{"formula": "ScZrTc", "sg": "P4/mmm", "xc": "r2SCAN+rVV10", "remark": "the magnetic order is undecided", "net magnetization [Bohr magnetons per atom]": 0.00}
{"formula": "tetragonal HfNF", "sg": "P4/nmm", "xc": "HSE06", "net magnetization [Bohr magnetons per atom]": 0.00}
{"formula": "orthorhombic Cs2(NO2)Cl", "sg": "Pmm2", "xc": "HSE06+D3", "net magnetization [Bohr magnetons per atom]": 0.00}
{"formula": "orthorhombic K2LiAlP2", "sg": "Ibam", "xc": "r2SCAN+rVV10", "net magnetization [Bohr magnetons per atom]": 0.00}
{"formula": "hexagonal ordered Sr0.5Ca0.5As", "sg": "P-62m", "xc": "r2SCAN+rVV10", "net magnetization [Bohr magnetons per atom]": 0.00}
{"formula": "Cr2MnB12", "sg": "Pnnm", "xc": "r2SCAN", "net magnetization [Bohr magnetons per atom]": 0.00}
{"formula": "Ba3TeO6", "sg": "P21/c", "xc": "r2SCAN", "net magnetization [Bohr magnetons per atom]": 0.00}
{"formula": "monoclinic BaTeI", "sg": "C2/m", "xc": "r2SCAN", "net magnetization [Bohr magnetons per atom]": 0.00}
{"formula": "LiSn2Br5", "sg": "C2/c", "xc": "r2SCAN+rVV10", "net magnetization [Bohr magnetons per atom]": 0.00}
{"formula": "orthorhombic Mg2GeTe4", "sg": "Pnma", "xc": "r2SCAN", "net magnetization [Bohr magnetons per atom]": 0.00}
{"formula": "Hg5Cd3Se4", "sg": "P3m1", "xc": "r2SCAN+rVV10", "net magnetization [Bohr magnetons per atom]": 0.00}
{"formula": "triclinic SbI3Cl8", "sg": "P-1", "xc": "r2SCAN+rVV10", "net magnetization [Bohr magnetons per atom]": 0.00}
{"formula": "monoclinic ZrBr4", "sg": "P2/c", "xc": "r2SCAN+rVV10", "net magnetization [Bohr magnetons per atom]": 0.00}
{"formula": "orthorhombic RbLiIBr", "sg": "Cmcm", "xc": "r2SCAN", "net magnetization [Bohr magnetons per atom]": 0.00}
{"formula": "orthorhombic NH4NO2", "sg": "Imm2", "xc": "HSE06+D3", "net magnetization [Bohr magnetons per atom]": 0.00}
{"formula": "cubic MgAl2Se4", "sg": "Fd-3m", "xc": "HSE06", "net magnetization [Bohr magnetons per atom]": 0.00}
{"formula": "cubic Li2CuPb", "sg": "F-43m", "xc": "r2SCAN", "net magnetization [Bohr magnetons per atom]": 0.00}
{"formula": "monoclinic PbTa2V2O11", "sg": "Cm", "xc": "r2SCAN", "net magnetization [Bohr magnetons per atom]": 0.00}
{"formula": "wurtzite CdO", "xc": "HSE06", "net magnetization [Bohr magnetons per atom]": 0.00}
{"formula": "cubic Ca3Cu4Cd4", "sg": "I-43m", "xc": "r2SCAN", "net magnetization [Bohr magnetons per atom]": 0.00}
{"formula": "triclinic Na3CrO3F3", "sg": "P1", "xc": "r2SCAN+rVV10", "net magnetization [Bohr magnetons per atom]": 0.00}
{"formula": "tetragonal Cu4ZrS4", "sg": "I-42m", "xc": "r2SCAN+rVV10", "net magnetization [Bohr magnetons per atom]": 0.00}
{"formula": "RbGe3TaO9", "sg": "P-6c2", "xc": "r2SCAN+rVV10", "net magnetization [Bohr magnetons per atom]": 0.00}
{"formula": "hexagonal HfN6", "sg": "P63/m", "xc": "r2SCAN", "net magnetization [Bohr magnetons per atom]": 0.00}